Calculated properties

Task: estimate the r2SCAN+rVV10 result for (001)-oriented polar orthorhombic Hf0.5Zr0.5O2 (space group Pca2_1) between short-circuited (110)-oriented tungsten electrodes (8-cation-layer monodomain film, cation-ordered, sharp interfaces, bcc W electrodes strained to the film lattice, 1/2 excess H per terminal cation at the top interface, P referenced to cubic fluorite and directed away from the top electrode) (remark: not checked against measurements).
Answer: out-of-plane polarization at the film center normalized to the bulk value 104 %

Q: What does r2SCAN on r2SCAN+rVV10 geometries give for a C atom (bonded to 3 H and C) of intact adsorbed acetylacetone (enol) on pristine Mo(110) (surface coverage 0.89 nm⁻²)?
A: The atoms-in-molecules (AIM) charge on C in the ground state is -0.06 e, the net Bader charge of the core-ionized carbon atom, core-hole charge included is -1.14 e and the screening electrons gained by the adsorbate with the core hole (Bader count, which overstates charge transfer) is 0.63.

Task: estimate the rev-vdW-DF2 result for the band of the bend of OH bonded to Ge (2 modes per cell) at the reacting site after the step O-H* + MoO2Cl2 → O-MoO2Cl* + HCl on Ge(100)-(2×1):H,OH (one of each per dimer, OH at the same end of every dimer in a row) (A_cell = 1.3 nm²) (remark: not checked against measurements; the product may have lower forms).
Answer: absolute IR intensity A per cell (E-field perpendicular to the surface) 20 km/mol

Task: estimate the r²SCAN result for Cl replacing Al at the Σ11(113)[1-10] symmetric tilt GB of L1_2-Al3Sc (substitutional at an Al site 2.5 Å from the GB plane, one solute per 1.11 nm²) (remark: not checked against measurements).
Answer: solute segregation energy, referenced to a substitutional site in bulk Al3Sc (negative values favour segregation) -0.54 eV

Task: estimate the DD-RSH-CAM + a hydrogenic model with r2SCAN's band mass result for a Ta-for-Sn substitution (TaSn) in rutile stannic oxide (remark: spin-orbit coupling matters here, and is left out; less sure for a partly filled d or f shell; the host's gap may be too wide; this method missed its lab check).
Answer: charge-state transition level (0/+) referenced to the VBM 4.12 eV and charge-state transition level (0/+) under the CBM 0.03 eV

Q: What does r2SCAN+rVV10//rev-vdW-DF2 give for *Al(CH3)F → *Al(CH3) + *F on Al3Ta(110) (Al-terminated) (remark: this method puts whole depositions too far uphill)?
A: The surface reaction energy ΔE, each adsorbate in its own cell is 0.76 eV.

Q: What does r²SCAN give for O-deficient, Be-doped monoclinic Hf0.5Zr0.5O2 (P21/c), 9.38% of cation sites holding Be and 4.69% of O sites empty for charge neutrality (0 GPa, Zr15Hf14Be3O61 quasirandom supercell, single configuration) (remark: not checked against measurements)?
A: The pseudocubic lattice parameter, shortest axis is 5.142 Å, the middle pseudocubic lattice parameter is 5.168 Å and the longest edge of the pseudocubic cell is 5.321 Å.

Task: estimate the RPBE on r2SCAN geometries result for Mo on Si's site in Ti5Si3 (space group P63/mcm) (remark: not checked against measurements).
Answer: solution energy of Mo relative to bulk Mo and bulk Si 2.96 eV

Task: estimate the r2SCAN + T-matrix and Boltzmann transport result for a Li-for-Si substitution (LiSi) in 4H-silicon carbide (4H polytype, quasicubic silicon site, -3 charge state, defect density 1 × 10²⁰ cm⁻³, without phonon-electron scattering) (remark: this method missed its lab check on dopants that give free carriers; the defect's scattering is probably a little low).
Answer: mean defect scattering rate of 2 THz phonons 0.18 ns⁻¹, mean defect scattering rate of 3 THz phonons 0.85 ns⁻¹, mean defect scattering rate of 4 THz phonons 2.6 ns⁻¹, mean defect scattering rate of 6 THz phonons 13 ns⁻¹, mean defect scattering rate of 8 THz phonons 58 ns⁻¹ and mean defect scattering rate of 12 THz phonons 69 ns⁻¹

Q: What does RPBE//rev-vdW-DF2 give for Rh(211) with adsorbed cyclo-CCCH2CH2CHCHCH2CH (remark: the same calculation in rev-vdW-DF2 missed its lab check)?
A: The formation energy w.r.t. CH4(g) + H2(g) is 9.36 eV.

Q: What does r2SCAN+rVV10 give for an adatom of H on free-standing monolayer MoS2 (2H) under 2% biaxial tension (remark: not checked against measurements)?
A: The formation enthalpy of the neutral defect with respect to H2(g) is 1.48 eV.

Task: estimate the r2SCAN+rVV10//rev-vdW-DF2 result for H(ads) on CoSi(100) with mixed Co–Si termination and 16.2 Si(ads) per nm² already present (lateral cell area: 1.17 nm²) (remark: the same calculation in rev-vdW-DF2 missed its lab check on clean surfaces; the surface itself rearranges; the layer rearranges into a lower form than its reference; the layer is metastable; the slab's lower magnetic state isn't used).
Answer: formation energy E_f with respect to gaseous H2 -1.12 eV and adsorption energy penalty vs. the clean surface (positive = weaker binding) -0.84 eV

Task: estimate the r2SCAN+rVV10 result for P21/c Hf0.5Zr0.5O2 with 3.12% of the cations replaced by Sc and 3.12% by Ta (0 GPa, Hf15Zr15ScTaO64 quasirandom supercell, single configuration) (remark: not checked against measurements).
Answer: pseudocubic lattice parameter, shortest axis 5.103 Å, middle pseudocubic lattice parameter 5.201 Å and longest edge of the pseudocubic cell 5.268 Å

Task: estimate the PBEsol ΔSCF on HSE06 geometries result for an O atom (bonded to 1 H at 0.98 Å, 2 Al at 1.86 to 1.97 Å and 1 Zr at 2.69 Å; bonded to the added H; 1.2 Å into the amorphous Al2O3 from the interface) at interstitial H (charge +1; 1.5 Å into the amorphous Al2O3 from the interface) in a stack of o-Hf0.5Zr0.5O2(100) on a-Al2O3 (remark: atoms' shifts narrowly missed their lab check; one small model of the interface; the alloy is an ordered stand-in; includes this model's interface dipole).
Answer: core-level O 1s binding-energy shift (relative to the mean line inside the orthorhombic Hf0.5Zr0.5O2 without the defect) 2.55 eV, initial-state part of the O 1s shift (relative to the mean line inside the orthorhombic Hf0.5Zr0.5O2 without the defect) 1.41 eV and final-state term of ΔEB(O 1s) relative to the mean EB inside defect-free orthorhombic Hf0.5Zr0.5O2 1.14 eV

Task: estimate the HSE06 on r2SCAN geometries result for an O atom (bonded to 1 In and 3 Zn; 3.69 Å from the defect) at an O vacancy (charge +2; the missing O was bonded to 4 In; nearest metals In at 1.8 Å, In at 2.2 Å, In at 2.2 Å, In at 2.8 Å and In at 3.6 Å) in amorphous In-Ga-Zn oxide (In:Ga:Zn = 5:1:6) (remark: such values missed their lab check; a learned potential made the glass; includes a lasting rearrangement of the glass; the sign means little, as η is near 1).
Answer: oxygen-17 quadrupolar coupling C_Q 2.04 MHz

Task: estimate the HSE result for the N–B complex (N_{i}–B_{Ga}) in wurtzite gallium(III) nitride (charge 0, spin 1/2, about Cs symmetry, nucleus: Ga with 5 N at 1.98 to 2.17 Å, 2.17 Å from the atom with the most spin).
Answer: ⁶⁹Ga quadrupole coupling constant 8.32 MHz, asymmetry parameter of the electric-field-gradient (EFG) tensor 0.35, Voronoi atomic spin population ρ -0.002 electrons, Ns↑ − Ns↓ in the atom's PAW sphere -0.001 electrons and local p-channel spin population (PAW-sphere projection) -0.003 electrons

Q: What does BEEF-vdW on rev-vdW-DF2 geometries give for an ordered monolayer of the sulfonic acid C6H6O3S (R-SO3H → RSO3* + H*, R = phenyl, H* on a surface anion) on bare m-HfO2(-111) surface (4.58 molecules/nm², 2 per cell) (remark: not checked against measurements)?
A: The reaction energy per molecule relative to the uncoated surface and gas-phase molecules (negative = favorable) is -1.94 eV.

Task: estimate the r²SCAN result for an O atom (bonded to 1 In, 1 Ga and 1 Zn; 3.30 Å from the defect) at an O vacancy holding one H (charge -1; as H on metal; the missing O was bonded to 2 In, 1 Ga and 1 Zn; nearest metals In at 1.3 Å, In at 2.1 Å, Ga at 2.3 Å, Zn at 2.7 Å and Ga at 3.4 Å) in a-InGaZnO4 cooled at a rate of 3 × 10¹² K/s (remark: such values missed their lab check; a learned potential made the glass; metals trap two of the electrons, and in HSE06 such forms are almost never as stable as charge +1).
Answer: oxygen-17 quadrupolar coupling C_Q 4.40 MHz and EFG tensor asymmetry 0.22

Q: What does ωB97M-V//PBE0-D3(BJ) give for the gas-phase reaction Ge(dmamp)2 + HF → GeF(dmamp) + Hdmamp (dmamp: 1-dimethylamino-2-methyl-2-propoxo) (remark: not checked against measurements; the reactants first form a complex; the barrier from the reactants' complex may be much higher)?
A: The enthalpy of activation, ΔH‡, at T = 298 K for a single step, with separated reactants as the zero of enthalpy is -2.7 kJ/mol, the ΔG‡ (298 K, 1 bar), one step, relative to separated reactants is 41 kJ/mol, the ΔG‡ (500 K, 1 bar), one step, relative to separated reactants is 72 kJ/mol and the ΔG‡ (700 K, 1 bar), one step, relative to separated reactants is 104 kJ/mol.

Task: estimate the rev-vdW-DF2 result for *CHOH → *COH + *H on Mo3Si(110) (Si-terminated).
Answer: r(C···H) of the scissile bond in the transition structure 1.61 Å, magnitude of the TS imaginary frequency with the slab atoms held fixed 644 1/cm, net Bader charge on the adsorbate in the activated complex -1.11 e and ZPE correction to the forward barrier -0.15 eV

Task: estimate the RPBE//rev-vdW-DF2 result for Ta(CH3O)3(NH2)* → Ta(CH3O)3(NH)* + H* on the N-terminated ε-TaN(10-11) surface (remark: this method puts whole depositions too far uphill).
Answer: surface reaction energy ΔE, each adsorbate in its own cell -0.64 eV

Task: estimate the GGA-PBEsol result for polar orthorhombic (Pca21) ZrO2 with Mg on 3.12% of the cation sites and compensating vacancies on 1.56% of the O sites ((111) film at 0% biaxial strain, one quasi-random Zr31MgO63 cell) (remark: not checked against measurements).
Answer: lattice constant a 5.250 Å, cell parameter b 5.054 Å and c lattice parameter 5.079 Å

Task: estimate the r2SCAN+rVV10 result for wurtzite ZnO alloyed with Mg at 41.7% of the cation sites (0 GPa, Zn28Mg20O48 quasirandom supercell, single configuration) (remark: not checked against measurements).
Answer: vL along c at constant D 6.97 km/s

Q: What does transition-state theory on optB88-vdW//r2SCAN+rVV10 (no better than guessing on published processes) give for the initial uptake of tetrakis(tert-butoxo)hafnium after the inhibitor acetic acid (100 Pa; a full layer wherever it stays) on pristine W(110) compared with an amorphous Si3N4 surface carrying 4.3 NH2 and 4.3 NH groups per nm² (p_precursor = 10 Pa) (remark: r2SCAN+rVV10 missed its lab check on sticking probabilities; first steps on ideal surfaces, not a film's selectivity; one patch of a glass that a learned potential made; the slab has a lower form; this approach missed its lab check on selectivity; uptake on Si3N4 is rough; uptake on W(110) is rough)?
A: The lg of the substrate-to-substrate uptake rate ratio, W(110) divided by Si3N4, T = 150 °C is -38.0, the lg of the substrate-to-substrate uptake rate ratio, W(110) divided by Si3N4, T = 250 °C is -30.8 and the lg of the substrate-to-substrate uptake rate ratio, W(110) divided by Si3N4, T = 350 °C is -25.9.

Task: estimate the r²SCAN result for off-center Cl on the Ni site in Ni5Al3 (space group Cmmm, no. 65) (the 4h Ni site, with the a axis shorter than b) (remark: not checked against measurements).
Answer: defect formation energy relative to the lowest-energy Cl site at the Ni-rich limit where a native defect becomes spontaneous 0.78 eV, defect formation energy relative to the lowest-energy Cl site at the Al-rich limit where a native defect becomes spontaneous 0.11 eV and defect formation energy relative to the lowest-energy Cl site, with chemical potentials halfway between their extremes 0.33 eV

Q: What does GGA-PBEsol give for Hf0.25Zr0.75O2:Ge (3.12 cat%) in the monoclinic P21/c phase (0 GPa, Zr24Hf7GeO64 quasirandom supercell, single configuration)?
A: The mean static k value at fixed strain is 20.0, the minimum principal static dielectric constant (clamped, constant strain) is 16.6, the second-largest principal static permittivity at constant strain is 20.6 and the largest principal static dielectric constant at fixed strain is 22.9.

Q: What does r2SCAN+rVV10 give for the band of the bend of OH bonded to Si (mixed with the Si-O stretch of OH bonded to Si; motion of the slab's own bonds; the lower in wavenumber of 2 such; one mode per cell) at the reacting site before the step O-H* + Si(nPr)Cl3 → O-Si(nPr)Cl2* + HCl on amorphous SiO2 surface carrying 4.1 × 10¹⁴ OH/cm² (A_cell = 1.5 nm²) (remark: not checked against measurements; one small patch, and a learned potential made the glass; less sure, as it couples to atoms that were held)?
A: The absolute IR intensity A per cell (E-field perpendicular to the surface) is 20 km/mol.

Task: estimate the rev-vdW-DF2 result for the reaction SiBrN(CH3)2* → SiN(CH3)2* + Br* on Si-terminated tetragonal WSi2(112) (remark: this method missed its lab check).
Answer: intrinsic activation energy of the surface step, from the adsorbed reactant 0.26 eV

Q: What does r2SCAN+rVV10 give for interstitial silicon within the layer of free-standing single-layer 2H-WSe2 (remark: the same atoms are lower as another defect; not checked against measurements)?
A: The formation energy when neutral (from diamond-structure Si) is 3.82 eV.

Q: What does scalar-relativistic MP2 give for the H–Sc pair (neutral atoms, isolated) (lowest unrestricted SCF solution located) (remark: unlike r2SCAN's)?
A: The number of spin-up minus spin-down electrons with the atoms 0.05 Å apart is 2, the number of spin-up minus spin-down electrons with the atoms 0.07 Å apart is 2, the number of spin-up minus spin-down electrons with the atoms 0.1 Å apart is 2, the number of spin-up minus spin-down electrons with the atoms 0.125 Å apart is 2, the number of spin-up minus spin-down electrons with the atoms 0.2 Å apart is 0.00 and the number of spin-up minus spin-down electrons with the atoms 0.25 Å apart is 0.00.

Task: estimate the scalar-relativistic r2SCAN result for an isolated pair of neutral Al and Mo atoms (lowest electronic state found, the interaction energy over the bare nuclei's repulsion) (remark: not checked against measurements).
Answer: screening function Φ(R = 0.5 Å) 0.0681, screening function Φ(R = 0.6 Å) 0.0458, screening function Φ(R = 0.7 Å) 0.0326, screening function Φ(R = 0.8 Å) 0.0241, screening function Φ(R = 0.9 Å) 0.0179 and screening function Φ(R = 1 Å) 0.0131

Task: estimate the scalar-relativistic r2SCAN result for the Co–Lu pair (neutral atoms, isolated) (lowest unrestricted SCF solution located).
Answer: number of spin-up minus spin-down electrons with the atoms 1.6 Å apart 0.00, number of spin-up minus spin-down electrons with the atoms 1.8 Å apart 0.00 and number of spin-up minus spin-down electrons with the atoms 2 Å apart 2